DFT results

At the r2SCAN+rVV10 level, Ga adatom on free-standing single-layer 1H-MoS2 with a 21.8° tilt boundary of 5- and 7-fold rings containing S-S bonds (at the site where it adsorbs) (remark: this method missed its lab check) shows a distance of the atom from the monolayer mid-plane of 3.46 Å.